{"compound": "Cs2BiBr5", "space_group": "Pnma", "method": "r²SCAN+rVV10 shifted to the HSE06 gap", "onset of direct absorption at 1 per μm [eV]": 3.88, "calculated onset above band gap [eV]": 0.00, "onset of direct absorption at 10 per μm [eV]": 3.96, "direct absorption at 589 nm [per μm]": 0.00, "efficiency of an ideal solar cell 0.5 μm thick by direct absorption [%]": 0.1}
{"compound": "CmB4O8", "space_group": "C2/c", "method": "r²SCAN", "volume [Å³ per atom]": 9}
{"compound": "Cs2Rb3PuO6", "space_group": "C2/m", "method": "r²SCAN+U", "other spins edge below the valence band top [eV]": 0.01, "other spins edge above the conduction band bottom [eV]": 0.26}
{"compound": "Ti4BiSb", "space_group": "I4mm", "method": "r²SCAN", "magnetisation [T]": 0.17, "spin polarisation at Fermi level [%]": 38}
{"compound": "struvite (NH4MgPO4·6H2O)", "method": "r²SCAN+rVV10", "electron density of states mass [m_e]": 0.51, "effective density of conduction states at 300 K [per cm³]": 9.2e+18, "distance to the next conduction band [eV]": 1.14, "hole mass [m_e]": 16, "hole density of states mass [m_e]": 16, "effective density of valence states at 300 K [per cm³]": 1.6e+21}
{"compound": "Ba3BiSb", "space_group": "P2_1/c", "method": "r²SCAN+rVV10 shifted to the HSE06 gap", "refractive index at 589 nm (at 43° from c)": 3.16, "refractive index at 589 nm (along b)": 3.29, "refractive index at 589 nm (at 32° from a)": 3.51}
{"compound": "FrNiAlF6", "space_group": "Imma", "method": "r²SCAN+U", "volume [Å³ per atom]": 14}
{"compound": "Ba2MgAg6Zn", "space_group": "C2/m", "method": "r²SCAN", "unscreened plasma energy of free electrons [eV]": 3.45, "least unscreened plasma energy over polarisations [eV]": 3.11, "lowest plasmon [eV]": 7.78, "plasmonic quality −ε1/ε2 at 633 nm": 1.0, "sunlight absorbed by an opaque piece [%]": 31, "daylight through a 10 nm film [%]": 39}
{"compound": "Ruddlesden-Popper BaGd2Mn2O7", "space_group": "P4_2/mnm", "method": "r²SCAN+U", "colour CIELAB (L*)": 37, "colour CIELAB (a*)": 5, "colour CIELAB (b*)": 2, "colour CIELAB (C*)": 5}
{"compound": "C9H11MnN9O2", "space_group": "C2/c", "method": "r²SCAN+rVV10", "elastic constant (C44) [GPa]": 3.4, "elastic constant (C55) [GPa]": 4.1, "elastic constant (C66) [GPa]": 5.5, "elastic constant (C15) [GPa]": -0.5, "elastic constant (C25) [GPa]": 1.5, "elastic constant (C35) [GPa]": -0.9}
{"compound": "Zr2Ta3Ga4", "space_group": "P2_1/c", "method": "r²SCAN", "electrons per atom (filled shells, Zr 4d)": 3.0, "band centre from the Fermi level (filled shells, Zr 4d) [eV]": -1.68, "electrons per atom (filled shells, Ta 5d)": 4.0, "band centre from the Fermi level (filled shells, Ta 5d) [eV]": -1.85, "electrons per atom (filled shells, Ga 4s)": 1.1, "band centre from the Fermi level (filled shells, Ga 4s) [eV]": -6.87}
{"compound": "LiPrO2", "space_group": "P2_1/c", "method": "r²SCAN", "bulk modulus [GPa]": 113}
{"compound": "C4H9N", "space_group": "P2_1/c", "method": "r²SCAN+rVV10", "electrons per atom (filled shells, C 2p)": 3.0, "band centre from the valence band top (filled shells, C 2p) [eV]": -4.96, "electrons per atom (filled shells, H 1s)": 0.7, "band centre from the valence band top (filled shells, H 1s) [eV]": -5.46, "electrons per atom (filled shells, N 2p)": 3.8, "band centre from the valence band top (filled shells, N 2p) [eV]": -3.90}
{"compound": "Ag3Ni(PO4)2", "space_group": "C2/m", "method": "r²SCAN+U", "mean Bader basin volume (Ag) [Å³]": 16.7, "mean Bader basin volume (Ni) [Å³]": 8.8, "mean Bader basin volume (P) [Å³]": 2.8, "mean Bader basin volume (O) [Å³]": 12.4}
{"compound": "Tl5Pu3O12", "space_group": "P-62m", "method": "HSE", "calculated band gap [eV]": 0.0}
{"compound": "KMn5Br12", "space_group": "C2/m", "method": "r²SCAN+U+rVV10", "electrons per atom (filled shells, K 3p)": 6.0, "band centre from the Fermi level (filled shells, K 3p) [eV]": -12.31, "electrons per atom (filled shells, Mn 3d)": 5.2, "band centre from the Fermi level (filled shells, Mn 3d) [eV]": -3.61, "electrons per atom (filled shells, Br 4p)": 5.5, "band centre from the Fermi level (filled shells, Br 4p) [eV]": -2.29}
{"compound": "BaBeH4", "space_group": "P42/nmc", "method": "r²SCAN", "nearest neighbours (Be–H) [Å]": 1.43, "nearest neighbours (Ba–H) [Å]": 2.76}
{"compound": "Ba2CeAg5S6", "space_group": "C2/m", "method": "r²SCAN shifted to the HSE06 gap", "refractive index at 589 nm (along b)": 2.42, "refractive index at 589 nm (at 34° from a)": 2.43, "refractive index at 589 nm (at 39° from c)": 2.49}
{"compound": "LiEu2Si3", "space_group": "C2/m", "method": "r²SCAN", "remark": "metallic, and in good metals electrons carry most of the heat", "bulk over shear modulus": 1.26, "longitudinal sound speed [km/s]": 4.74, "transverse sound speed [km/s]": 2.94, "mean sound speed [km/s]": 3.24, "Debye temperature [K]": 346, "minimum lattice thermal conductivity [W/(m K)]": 0.76}
{"compound": "CsUO3F", "space_group": "P21/m", "method": "r²SCAN + spin-orbit coupling", "valence spin splitting [meV]": 0.00, "valence spin splitting coefficient α [eV Å]": 0.00, "conduction spin splitting [meV]": 0.00, "conduction spin splitting coefficient α [eV Å]": 0.00}
{"compound": "TaNb2Sn", "space_group": "Ama2", "method": "r²SCAN", "interband ε2 (3 eV)": 20, "interband ε2 (5 eV)": 9.8}
{"compound": "Zr2ON2", "space_group": "P1", "method": "r²SCAN", "mean electron mass [electron masses]": 0.75}
{"compound": "NaMoSi2O6", "space_group": "C2/c", "method": "HSE", "calculated least direct gap [eV]": 3.79}
{"compound": "C13H5F5O2", "space_group": "P21", "method": "r²SCAN+rVV10", "gap slope with pressure [meV/GPa]": -69.3, "calculated gap slope with log volume [eV]": 0.89, "calculated least direct gap slope with log volume [eV]": 0.89, "hydrostatic bulk modulus [GPa]": 12.8}